Calculated properties

evGW@r²SCAN run on Cl6InSeTl (#82), -2.4% [001] uniaxial strain, lateral dimensions fixed finished: calculated E_g (direct) = 4.517 eV